{"formula": "LuAuSi", "sg": "P-6m2", "case": "(11-20) face, slab thickness = 8.5 Å", "xc": "BEEF-vdW", "work function [eV]": 4.44}
{"formula": "Co2Cu2Al", "sg": "I4/mmm", "case": "(101) surface, 8.2 Å film", "xc": "HISS", "remark": "doubtful", "work function [eV]": 4.04}
{"formula": "Ti2ZnAl", "sg": "P4/mmm", "case": "(1 1 0) face, slab thickness = 3.9 Å", "xc": "DFT (PBEsol)", "work function [eV]": 3.83}
{"formula": "Au5Cu4Ge", "sg": "P4/mmm", "case": "(1 0 1) face, slab thickness = 12.2 Å", "xc": "vdW-DF", "work function [eV]": 4.41}
{"formula": "L12 Pt3Ag", "sg": "Pm-3m", "case": "(3 1 1) face, slab thickness = 3.6 Å", "xc": "DFT (PBEsol)", "work function [eV]": 5.20}
{"formula": "Pt2Au2Cu3", "sg": "P-1", "case": "(1 0 0) face, slab thickness = 8.1 Å", "xc": "HSE06 hybrid DFT", "work function [eV]": 4.89}
{"formula": "VFeGa", "case": "(110)-oriented film, thickness ~10 Å, In replacing the outermost Ga atoms", "xc": "r2SCAN meta-GGA", "remark": "doubtful", "work function [eV]": 4.15}
{"formula": "RuCrO4", "sg": "Cmmm", "case": "(0 1 0) face, slab thickness = 9.6 Å", "xc": "r2SCAN+rVV10", "remark": "doubtful", "work function [eV]": 6.00}